compound; space group; case; method; remark; result; measured
TaRhCo; P6₃/mmc; (0001)-plane biaxial strain: +1.5%; MGGAC; -; electronic density of states near the Fermi level (within about 0.2 eV) 0.975 states/eV per atom; -
Mn3Ni; Pm-3m; -; r2SCAN; doubtful; "electronic density of states near the Fermi level (within about 0.2 eV) 1.222 states/eV per atom; ⟨v_F⟩ 2.920 10⁵ m/s"; -
hcp Sr; P63/mmc; -; PBEsol; -; "electronic density of states near the Fermi level (within about 0.2 eV) 1.548 states/eV per atom; ⟨v_F⟩ 2.306 10⁵ m/s; G_Hill 6.73 GPa; modulus of elasticity (Hill average) 17.01 GPa; C11 21.19 GPa; C12 10.53 GPa"; Sr (Fm-3m): shear modulus 6.03 GPa, Young's modulus 15.6 GPa
Cu; Fm-3m; -; HSEsol; -; "electronic density of states near the Fermi level (within about 0.2 eV) 0.224 states/eV per atom; ⟨v_F⟩ 14.50 10⁵ m/s"; -
TiMo; Cmmm; -; PBEsol; -; "electronic density of states near the Fermi level (within about 0.2 eV) 1.164 states/eV per atom; ⟨v_F⟩ 4.559 10⁵ m/s; G_Hill 45.84 GPa; modulus of elasticity (Hill average) 127.3 GPa; Poisson's ratio (Voigt–Reuss–Hill average) 0.388; polycrystalline longitudinal sound velocity 5.686 km s⁻¹"; -
1T-SiTe₂; -; +2% strain along [112̄0], no Poisson relaxation; HISS+SOC; doubtful; electronic density of states near the Fermi level (within about 0.2 eV) 0.269 states/eV per atom; -
Ta₄N₃; I4/mmm; +2.4% strain applied along the [001] axis; r2SCAN; -; "electronic density of states near the Fermi level (within about 0.2 eV) 0.269 states/eV per atom; strain-induced change in total energy 10.80 meV/atom; uniaxial stress (+ tensile, − compressive) 11.68 GPa"; -
Cu₃NCl₂I; Pm; -; PBEsol+SOC; -; "electronic density of states near the Fermi level (within about 0.2 eV) 0.719 states/eV per atom; maximum site-projected spin moment 0.261 Bohr magnetons; magnitude of the largest atomic orbital magnetic moment 0.036 Bohr magnetons"; -
SrAu₂Si₂; I4/mmm; cell parameters taken from SrCu₂Si₂; WC; -; electronic density of states near the Fermi level (within about 0.2 eV) 0.257 states/eV per atom; -
Au₅AgSi; P4/mmm; -; HISS+SOC; doubtful; electronic density of states near the Fermi level (within about 0.2 eV) 0.313 states/eV per atom; -
Au2In2SnSb; R3m; -; SCAN; -; electronic density of states near the Fermi level (within about 0.2 eV) 0.286 states/eV per atom; -
SiTe₂F₅; C2/m; -; r2SCAN; -; electronic density of states near the Fermi level (within about 0.2 eV) 0.193 states/eV per atom; -
Zr3SSeTe4; P3m1; -1% biaxial strain in the (0001) plane; r²SCAN+rVV10; -; "electronic density of states near the Fermi level (within about 0.2 eV) 0.174 states/eV per atom; strain-induced change in total energy 1.635 meV/atom; avg. in-plane stress (+ = tension) -0.928 GPa"; -
ordered PtIn₀.₅Ga₀.₅; P4/mmm; -; HSE06; -; electronic density of states near the Fermi level (within about 0.2 eV) 0.322 states/eV per atom; -
NbC; Pm-3m; -; LDA; -; electronic density of states near the Fermi level (within about 0.2 eV) 1.017 states/eV per atom; -
CdSnZn₂Te₄; C2/m; -; BLYP; -; electronic density of states near the Fermi level (within about 0.2 eV) 0.160 states/eV per atom; -
NiCu₂; P3̄m1; -; LDA; -; "electronic density of states near the Fermi level (within about 0.2 eV) 0.598 states/eV per atom; ⟨v_F⟩ 4.713 10⁵ m/s"; -
GeSi₃C₃Sn; Amm2; -; SCAN; -; electronic density of states near the Fermi level (within about 0.2 eV) 0.081 states/eV per atom; -
Zr₂CuH₂; I4/mmm; -; r2SCAN; -; "electronic density of states near the Fermi level (within about 0.2 eV) 0.639 states/eV per atom; orientationally averaged unscreened plasma frequency 3.688 eV; intraband plasma frequency ω_p (E ∥ ab) 3.735 eV; intraband plasma frequency ω_p (E ∥ c) 3.591 eV; ρ_0λ averaged over transport directions 13.36 10⁻¹⁶ Ω m²; resistivity–mean free path product in the basal plane 13.20 10⁻¹⁶ Ω m²"; -
TiS; P6₃/mmc; (101̄0)-plane biaxial strain: -1.6%; LDA; doubtful: the average over energy may be far from the value at the Fermi level itself, and can even change the other way; electronic density of states near the Fermi level (within about 0.2 eV) 0.573 states/eV per atom; -
CaCu₄In; F4̄3m; -; r2SCAN; -; "electronic density of states near the Fermi level (within about 0.2 eV) 0.453 states/eV per atom; orientationally averaged unscreened plasma frequency 5.133 eV; ρ_0λ averaged over transport directions 11.62 10⁻¹⁶ Ω m²"; -
AgCuZnPbTe₄; I4̄; -; HSE06; -; electronic density of states near the Fermi level (within about 0.2 eV) 0.137 states/eV per atom; -
Mo₂AlRh; Cmmm; -; LDA (VWN); doubtful; "electronic density of states near the Fermi level (within about 0.2 eV) 0.695 states/eV per atom; ⟨v_F⟩ 4.452 10⁵ m/s"; -
NbPd; P4/nmm; -; LDA; -; "electronic density of states near the Fermi level (within about 0.2 eV) 0.800 states/eV per atom; ⟨v_F⟩ 3.645 10⁵ m/s; C11 246.6 GPa; C12 263.0 GPa; C13 168.3 GPa; C33 327.8 GPa"; -